First-principles data

[r2SCAN meta-GGA] τ-manganese aluminum, Mn-site Fe, substituted fraction x = 1/16 (remark: doubtful: the k-mesh, or the interpolation on it, may be too coarse): total spin magnetic moment of the cell = 43.13 μB